Crystal; Symmetry; Case; Functional; Remark; Result
Na3LiH4Se4; P2; -; PET-OMAD-S (machine-learned potential); -; "GH 2.80 GPa; Young's modulus E in the Hill approximation 7.82 GPa; highest Γ-point phonon frequency of the simulation cell 2260 1/cm; ν_VRH 0.398; longitudinal acoustic velocity (polycrystalline average) 2.606 km s⁻¹; shear sound speed (polycrystalline) 1.073 km s⁻¹"
CdHg4Te5; Cm; gallium substituting for mercury (Ga_Hg) (site 2 of 2), substitution level 1/12; HSE06; -; calculated energy separation between the highest filled and lowest empty states 0.000 eV
In2S2Se; R-3m; 2D form, number of layers: 2; rVV10; doubtful: the cells may differ in a second way, such as a distortion that only some of them made, so their differences needn't come from the stated change; IP 6.45 eV
HgBiAs; P3m1; -; r²SCAN; -; calculated band gap Eg 0.00 eV
WN; Pm-3m; C substituting for N, 1 in 12; HSE06; -; mean density of states in a window of roughly ±0.4 eV centred on EF 0.219 states/eV per atom
ScRu2Bi; -; (110) film, about 9 Å thick, with Cu for the outermost Ru; HSE06; -; mean density of states in a window of roughly ±0.2 eV centred on EF 0.239 states/eV per atom
Mg4Au3Bi; R-3m; -; r²SCAN; -; "length of lattice vector a 4.649 Å; c lattice constant 25.83 Å"
BaCF; C2/m; -; mBEEF; doubtful: it includes the strain energy of another functional's geometry; formation energy -2.20 eV atom⁻¹